Compound	Space group	Case	Method	Remark	Result
germanium-III	-	-1.5% biaxial strain in the (001) plane	N12-SX	-	calculated band gap 1.07 eV
NaLiSe2 (sodium lithium selenide)	P-6m2	-	DFT (LDA)	-	softest optical mode frequency at q = 0 (negative if unstable) 76.01 cm^-1
ZrPd8 intermetallic	I4/mmm	-	DFT-r2SCAN	-	density 11.28 g/cm³; average distance from each atom to its closest neighbor 2.786 Å; lattice parameter a 8.371 Å; length of lattice vector c 3.959 Å; mean Pd–neighbor distance (12 nearest neighbors) 2.794 Å
NaIrTe2	P63/mmc	-	MACE-MPA-0+D3(BJ) (machine-learned potential)	-	softest optical mode frequency at q = 0 (negative if unstable) 18.50 cm^-1
BeZnS2 (beryllium zinc sulfide)	P3m1	-	DFT-PBEsol	-	softest optical mode frequency at q = 0 (negative if unstable) 108.4 cm^-1; ε∞ (isotropic average) 5.705; static refractive index n(0) averaged over directions 2.389
Al1 S3 Si1	P-31m	-	PET-OMat-S+D3(BJ) (machine-learned potential)	without LO-TO splitting	ω_max(Γ) 616 cm^-1
Ga2AlSb3 (gallium aluminum antimonide)	C222	-	DFT-r2SCAN	-	atomic volume 29.1 Å3/atom
MgYIr4	F-43m	-	PET-MAD-S 1.6 (machine-learned potential)	-	B0 200 GPa
CaZn2GaAl intermetallic	I-4m2	-	DFT-r2SCAN	-	atomic volume 18.8 Å3/atom
Sc3LiIn3Si2 (scandium lithium indium silicide)	P-62m	-	DFT (LDA)	-	near-Fermi-level density of states (DOS, window half-width ≈ 0.2 eV) 0.490 states/eV per atom
Sc2InAlN4	P4mm	-	MGGAC	-	effective mass of electrons 0.33 mₑ
Mo1 Se3 Te1 W1	P3m1	-	HSE06+D3(BJ)	-	calculated band gap 0.82 eV